{"formula": "Zn3Te2Se", "sg": "Cc", "case": "tellurium vacancy (V_Te), on the 4a site, fractional coordinates 0.39, 0.25, 0.64", "xc": "DD-RSH-CAM", "remark": "further charges may be stable", "(2+/0) level relative to the valence band maximum [eV]": 1.14, "(2+/0) level's depth below the conduction band minimum [eV]": 1.58}
{"formula": "(11-20) TiNiGa surface", "sg": "P-62m", "case": "2 Ti termination above Ga", "xc": "r2SCAN", "electron work function [eV]": 4.06}
{"formula": "ordered Mg0.125Cd0.875O", "sg": "P3m1", "case": "substitutional chlorine on the oxygen site (Cl_O), 1b site (1/3, 2/3, 0.89)", "xc": "HSE06", "(1+/0) level relative to the valence band maximum [eV]": 1.44, "(1+/0) level's depth below the conduction band minimum [eV]": 0.02}
{"formula": "(001) SeS surface", "sg": "Fddd", "case": "Se termination above 2 S, from the bulk band edges", "xc": "r²SCAN+rVV10", "conduction band minimum below the vacuum level [eV]": 3.79}
{"formula": "(11-1) InVO4-V surface", "case": "2 O termination above O", "xc": "r2SCAN", "outward relaxation of surface O atoms relative to the slab center [Å]": -0.01}
{"formula": "hexagonal La2O3", "case": "substitutional aluminum on the lanthanum site paired with substitutional germanium on the lanthanum site (Al_La–Ge_La)", "xc": "r2SCAN", "metastable (1+/0) level relative to the valence band maximum [eV]": 2.82, "metastable (0/1-) level relative to the valence band maximum [eV]": 1.82}
{"formula": "(101) Nb5AlSn2 surface", "sg": "I4/mcm", "case": "Nb termination above Sn", "xc": "r2SCAN", "directionally averaged tensile surface stress [N/m]": 1.5}
{"formula": "CdIn4As4S", "sg": "R3m", "case": "sulfur antisite on the arsenic site (S_As), on the 3a site, fractional coordinates 0, 0, 0.95", "xc": "r²SCAN+rVV10 with HSE06 band edges", "remark": "Its formation energy is below zero at every Fermi level, so either the crystal takes up this defect in bulk, or a competing phase that would limit it isn't listed", "(1+/0) level relative to the valence band maximum [eV]": 0.47, "(1+/0) level's depth below the conduction band minimum [eV]": 0.00}
{"formula": "Si2SeS3", "sg": "Cm", "case": "interstitial H", "xc": "r²SCAN+rVV10 with HSE06 band edges", "(1+/1-) level relative to the valence band maximum [eV]": 1.99, "(1+/1-) level's depth below the conduction band minimum [eV]": 1.51}
{"formula": "Ba2BN2F", "sg": "Pnma", "case": "substitutional oxygen on the nitrogen site (O_N), Wyckoff 4c, x = 0.31, y = 0.25, z = 0.74", "xc": "r²SCAN with HSE06 band edges", "no. of unpaired electrons for defect charge +1": 0.00, "no. of unpaired electrons for defect charge 0": 1, "no. of unpaired electrons for defect charge -1": 0.00}
{"formula": "(010) CuMg4O5 surface", "sg": "C2/m", "case": "CuMg4O5 termination above CuMg4O5, from the bulk band edges", "xc": "r2SCAN", "conduction band minimum below the vacuum level [eV]": 2.98}
{"formula": "Sm11Ni4In9", "sg": "Cmmm", "case": "In–Ni antisite pair, charge: 0", "xc": "r2SCAN", "total energy change on exchanging the positions of two nearby atoms [eV]": 1.65}
{"formula": "Si2N2O", "sg": "Cmc21", "case": "substitutional fluorine on the oxygen site paired with a silicon vacancy (F_O–V_Si)", "xc": "PBE0", "remark": "the host may rearrange around F_O–v_Si(+1); v_Si can rearrange into a lower defect", "association energy (positive if bound) for F_O^• + V_Si^× ⇌ (F_O-V_Si)^• [eV]": 3.47}
{"formula": "chalcopyrite ZnSnP2", "sg": "I-42d", "case": "neutral phosphorus vacancy (V_P), at the P-rich extreme", "xc": "r2SCAN", "E_f [eV]": 1.92}
{"formula": "BaZnPF", "sg": "P4/nmm", "case": "fluorine vacancy (V_F), Δμ at the growth limit of lowest defect ΔH_f", "xc": "r²SCAN with HSE06 band edges", "formation energy (E_F = E_g/2) [eV]": -0.04}
{"formula": "(001) Ti2Pt2AlSb surface", "sg": "I-42d", "case": "2 Pt termination above Ti2AlSb", "xc": "r2SCAN", "electron work function [eV]": 4.40}